* ZnTiN$_2$ (zinc titanium nitride) (I$\bar{4}$2d, No. 122), neutral fluorine in an interstitial position, 40-atom cell, from the pure elements: DFT (r2SCAN) defect formation energy 0.04 eV
* VSe$_2$H, neutral hydrogen-site vacancy in a sheet, 48-atom cell, from the pure elements: DFT (r2SCAN) defect formation energy -0.20 eV
* Ga$_3$AlN$_3$As (Cm, No. 8), neutral nitrogen antisite on the arsenic site, 32-atom cell, from the pure elements: DFT (PBEsol) defect formation energy -2.23 eV
* LaYGa$_2$Al$_2$ (P$\bar{3}$m1, No. 164), neutral lanthanum interstitial, 24-atom cell, from the pure elements: AM05 (remark: doubtful: it includes the strain energy of another functional's geometry) defect formation energy 1.27 eV
* CaAuAs (P63mc), neutral Au vacancy, 24-atom cell, from the pure elements: hybrid DFT (HSE06) (remark: doubtful: it includes the strain energy of another functional's geometry) defect formation energy 0.26 eV
* CaAsP$_2$ (P$\bar{1}$, No. 2), neutral calcium-site vacancy, 32-atom cell, from the pure elements: r2SCAN-L (remark: doubtful: it includes the strain energy of another functional's geometry) defect formation energy 3.76 eV
* GaAl$_5$P$_3$As$_3$ (Pm, No. 6), neutral aluminum-site vacancy (site 2 of 5), 24-atom cell, from the pure elements: DFT (r2SCAN) defect formation energy 4.44 eV
* Mg$_2$La$_3$Ga$_9$ (C2/m, No. 12), neutral magnesium interstitial, 28-atom cell, from the pure elements: DFT (r2SCAN) defect formation energy 0.29 eV
* Ti$_2$WTa$_2$C$_5$ (R3m, No. 160), neutral carbon-site vacancy (next to 3 Ti and 3 W), 40-atom cell, from the pure elements: hybrid DFT (HSE06) (remark: doubtful: it includes the strain energy of another functional's geometry) defect formation energy 0.10 eV
* LaIrSbO6 (P312), neutral O vacancy, 27-atom cell, from the pure elements: SevenNet-l3i5 (machine-learned potential) defect formation energy 3.25 eV
* InGaN2 (Cc), neutral N vacancy (site 2 of 4), 32-atom cell, from the pure elements: MACE-MPA-0 (machine-learned potential) defect formation energy 2.52 eV
* Y$_8$GeAs$_4$S$_3$ (R$\bar{3}$m, No. 166), neutral arsenic antisite on the sulfur site, 32-atom cell, from the pure elements: hybrid DFT (HSE06) (remark: doubtful: it includes the strain energy of another functional's geometry) defect formation energy 0.91 eV
* NiAu$_2$In (P4/mmm, No. 123), neutral nickel-site vacancy, 32-atom cell, from the pure elements: optPBE-vdW (remark: doubtful: it includes the strain energy of another functional's geometry) defect formation energy -0.05 eV
* TiPtS$_4$ (P$\bar{3}$m1, No. 164), neutral sulfur antisite on the platinum site, 36-atom cell, from the pure elements: rVV10 defect formation energy 2.13 eV
* InGa$_4$PSb$_4$ (R3m, No. 160), neutral gallium interstitial, 30-atom cell, from the pure elements: DFT (r2SCAN) defect formation energy 1.89 eV
* NaMo6Se8 (R-3), neutral Mo vacancy, 30-atom cell, from the pure elements: hybrid DFT (HSE06) (remark: doubtful: it includes the strain energy of another functional's geometry) defect formation energy 2.58 eV
* InAlPSb (P3m1, No. 156), neutral antimony antisite on the indium site, 36-atom cell, from the pure elements: r2SCAN+SOC (remark: doubtful: it includes the strain energy of another functional's geometry) defect formation energy 1.56 eV
* Hf9TiIn2 (P4/mmm), neutral H interstitial, 24-atom cell, from the pure elements: SevenNet-l3i5 (machine-learned potential) defect formation energy -0.78 eV
* Ga$_3$AlP$_3$Sb (Pmm2, No. 25), neutral gallium antisite on the antimony site, 32-atom cell, from the pure elements: hybrid DFT (HSE06) (remark: doubtful: it includes the strain energy of another functional's geometry) defect formation energy 1.15 eV
* Sr$_2$Au$_6$AgZn (C2/m, No. 12), neutral hydrogen in an interstitial position, 30-atom cell, from the pure elements: r2SCAN+rVV10+SOC (remark: doubtful: it includes the strain energy of another functional's geometry) defect formation energy 0.28 eV
* MgCd$_4$Zn$_2$Te$_7$ (Imm2, No. 44), neutral magnesium antisite on the zinc site (site 1 of 2), 28-atom cell, from the pure elements: MACE-MPA-0 (machine-learned potential) defect formation energy -0.80 eV
* Ca4GaSb (P4/mmm), neutral Ga-on-Sb antisite, 24-atom cell, from the pure elements: DFT (r2SCAN) defect formation energy 2.64 eV
* V$_6$WO$_{12}$ (R$\bar{3}$, No. 148), neutral oxygen-site vacancy (4-fold site), 38-atom cell, from the pure elements: DFT (r2SCAN) defect formation energy 5.12 eV
* Na$_2$CdBr$_4$ (Cmmm, No. 65), neutral cadmium antisite on the sodium site, 28-atom cell, from the pure elements: r2SCAN+SOC (remark: doubtful: it includes the strain energy of another functional's geometry) defect formation energy 3.42 eV